DFT results

Task: estimate the SOGGA11 result for WNi7 [P-6m2] (+3% uniaxial strain along [1-100]).
Answer: electronic DOS in a window of about ±0.2 eV centered on the Fermi energy 1.277 states/eV per atom, strain-induced change in total energy 7.092 meV per atom and tension-positive uniaxial stress 6.028 GPa

Q: What does r²SCAN+D3(BJ)-ATM give for RhSn4 [P3121]?
A: The electronic DOS in a window of about ±0.4 eV centered on the Fermi energy is 0.285 states/eV per atom.

Q: What does GGA-PBEsol give for NiAs-type barium oxide (-3% biaxial strain in the (10-10) plane, other dimensions held)?
A: The strain-induced change in total energy is 22.53 meV per atom and the average in-plane normal stress (+ tensile, − compressive) is -6.173 GPa.

Task: estimate the r²SCAN result for Ca$_{2}$Cu$_{2}$ZnO$_{2}$S$_{2}$ [I4/mmm, No. 139] (+3% biaxial strain in the (100) plane).
Answer: hole effective mass (harmonic mean over directions) 0.714 m_0, strain-induced change in total energy 12.04 meV per atom and average in-plane normal stress (+ tensile, − compressive) 4.357 GPa